Calculated properties

When the step MoBr* + H* ⟶ HBr* + Mo* on the Mo(111) slab is calculated with rev-vdW-DF2 (remark: this method puts whole depositions too far uphill), the reaction energy (each species adsorbed separately) is 2.52 eV.